DFT results

| compound | symmetry | method | DD-r2SCANH minimum direct gap minus fundamental gap [eV] |
|---|---|---|---|
| Mo2AlRbO8 | #148 | DD-r²SCANH with spin-orbit coupling | 0.00 |